Calculated properties

Compound  Space group  Case  Theory  Remark  Result
Pb2ZrTiO6  R3m  K on Ti's site  DD-RSH-CAM  this charge state isn't settled  shortest K–O separation, defect charge +1 2.47 angstrom; potassium displacement from the lattice site in the +1 charge state 0.71 angstrom; shortest K–O separation, defect charge -1 2.44 angstrom; potassium displacement from the lattice site in the -1 charge state 0.74 angstrom; shortest K–O separation, defect charge -3 2.23 angstrom; potassium displacement from the lattice site in the -3 charge state 0.21 angstrom
orthorhombic PbZrO3  #55  K-for-Pb substitution, Wyckoff letter h, multiplicity 4, 8-fold coordinated by O, mean bond length 2.73 Å  r2SCAN  -  shortest K–O separation, defect charge +1 2.71 angstrom; potassium displacement from the lattice site in the +1 charge state 0.26 angstrom